Computed values

DFT-PBEsol run on orthorhombic CdAsP in I2_12_12_1, No. 24 finished: elastic Debye temperature = 249.6 K
DFT-r2SCAN run on orthorhombic V3GeN in Cmcm, No. 63, O incorporated on the N sublattice, 1 out of 6 finished: substitution energy = -0.84 eV
DFT-PBEsol run on hexagonal MoZrN2 in P-6m2, No. 187, (11-20) surface plane, thickness t = 7.5 Å finished: density of states within about 0.2 eV of the Fermi level = 0.717 states/eV per atom
DFT-PBE run on rhombohedral Ta3CP2 in R32, No. 155 finished: bulk modulus = 221 GPa
DFT-PBEsol run on orthorhombic CuNa2O2 in Immm, No. 71, (010) surface plane, thickness t = 9.1 Å finished: net moment = 0.16 μB per atom
rVV10 run on orthorhombic GaNiS2Br2 in Pmm2, No. 25, isolated sheet, 2 monolayers finished: mean distance to the nearest neighbour = 2.402 Å, height between the outermost atoms = 13.03 Å, mean spacing of the layers = 7.569 Å
DFT-PBEsol run on monoclinic Sc2YN3 in C2/m, No. 12 finished: lattice constant a = 5.651 Å, lattice constant b = 9.769 Å, lattice constant c = 3.246 Å
DFT-r2SCAN run on monoclinic scandium tantalate (ScTaO4) in Pc, No. 7 finished: bulk modulus = 169 GPa